Computed values

* Mg3Y3Pt2Al (space group P-62m), (10-10) surface, 19.3 Å film: HISS+SOC theoretical E_gap 0.00 eV
* Ag1 Cl6 Co1 Rb2 (10-10) surface (space group P-3m1), 11.8-Å-thick slab: N12-SX theoretical E_gap 2.74 eV
* H6 Rb3 Rh1 (110) surface (space group Fm-3m), 6.1-Å-thick slab: HSE theoretical E_gap 2.97 eV
* Cu2 Hf2 In2 S5 Se1 (space group Pm): HSE theoretical E_gap 1.22 eV
* Au4 La1 Y1 (space group P4/mmm): LDA theoretical E_gap 0.00 eV
* In1 Sc2 Se1 (11-20) surface (space group P63/mmc), 3.6-Å-thick slab: HSE theoretical E_gap 0.00 eV
* Al1 Mn1 Mo1 W1 (space group F-43m): r²SCAN theoretical E_gap 0.00 eV
* Ca1 O6 Sn1 Te1 (11-20) surface (space group P312), 7.9-Å-thick slab: HISS theoretical E_gap 3.98 eV
* Ir1 Mo3 Pt2 (100) surface (space group P2/m), 9.7-Å-thick slab: r2SCAN+SOC theoretical E_gap 0.00 eV
* Ge1 Se6 Sn5 (010) surface (space group C2/m), 12.5-Å-thick slab: r²SCAN theoretical E_gap 0.89 eV
* ordered ZnSe0.4Te0.6 (space group Imm2): M06-SX theoretical E_gap 2.00 eV
* Mo2 Ta5 (100) surface (space group I4/mmm), 6.4-Å-thick slab: r2SCAN+SOC theoretical E_gap 0.00 eV
* Pt2 Sc1 Y1 (110) surface (space group Fm-3m), 7.1-Å-thick slab: HSE theoretical E_gap 0.00 eV
* Co2 Ni5 Pd1 Pt1 (space group Cm): HSE12 (remark: doubtful: the cell isn't fully relaxed) theoretical E_gap 0.00 eV
* ordered GaP0.2Sb0.8 (010) surface (space group Imm2), 10.6-Å-thick slab: r²SCAN theoretical E_gap 0.68 eV
* As1 Ga2 In2 N3 (11-20) surface (space group P3m1), 3.5-Å-thick slab: r²SCAN theoretical E_gap 1.98 eV